Computed values

r2SCAN+rVV10 predicts that tungsten disilicide (001) [I4/mmm] on a magnesium aluminate (110) [Fd-3m] substrate has a shortest interatomic distance across the interface of 1.68 Å and an interface dipole (ID) of 0.31 eV.
r2SCAN+rVV10 gives P63/mmc Zr2InN(0001) on R-3m Bi2Se3(0001) a shortest interatomic distance across the interface of 2.62 Å and an interface dipole (ID) of -0.53 eV.
r2SCAN+rVV10 gives Fm-3m Ni(110) on R-3c GaF3(10-14) a shortest interatomic distance across the interface of 1.89 Å and an interface dipole (ID) of -3.63 eV.
r2SCAN+rVV10 gives palladium ditelluride (0001) [P-3m1] on a nickel bromide (0001) [R-3m] substrate a shortest interatomic distance across the interface of 3.63 Å and an interface dipole (ID) of -0.13 eV.